{"compound": "(001) ScAgTe2 surface", "space_group": "P-421m", "system": "thickness t = 4.6 Å", "method": "r2SCAN", "specific surface energy [J m-2]": 0.2}